DFT results

With TASK on r2SCAN geometries, we obtain for Zn2SnO4 (P4122) with substitutional Ce_Zn on 3.12% of Zn sites, 7.7×10²⁰ /cm³ (ordered array of neutral impurities, 4 nearest-neighbor O, pure host's r2SCAN lattice, spin-orbit coupling neglected) (remark: not checked against measurements; the relaxation didn't fully converge) an εF − εc for the undoped host with a jellium background at matched electron concentration of 0.893 eV.
Calculations on chd adsorbed on Al/Ru-terminated RuAl(110) (chd: 1,3-cyclohexadiene) with detailed balance with unit sticking on RPBE//rev-vdW-DF2 (remark: the same calculation in rev-vdW-DF2 missed its lab check on binding energies) yield a log10 of the desorption rate constant in s⁻¹ at 200 °C of 10.6, a log10 of the desorption rate constant in s⁻¹ at 300 °C of 11.8 and a log10 of the desorption rate constant in s⁻¹ at 400 °C of 12.7.
With PBEsol, we obtain for substitutional Cu on the Al sublattice at the NiAl(110)/bcc Ta(110) coincidence interface (area per solute 0.70 nm², surface cell ratio 2:3, relative rotation 0°, residual Ta strain 0.1% / 0.1%) (remark: the same calculation in r2SCAN missed its lab check; an idealized interface, with no sites tried inside the Ta; the conductor would break within itself first) a change in ideal work of separation per segregant atom, Rice-Wang thermodynamic model, segregant on the Ta fracture surface (negative if embrittling) of 1.66 eV.
With rev-vdW-DF2, we obtain for Si2H6 adsorbed on the Si-terminated (10-12) face of NbSi2 after preadsorption of 7.8 CH3 species per nm² (1.53 nm² surface supercell) (remark: this method missed its lab check on clean surfaces; the surface itself rearranges; an adsorbed state may be short-lived; it may split as it lands; may include a further rebuilding of the surface; it binds differently on the clean surface) a shift in adsorption energy vs. the clean surface (positive if weaker) of 0.70 eV.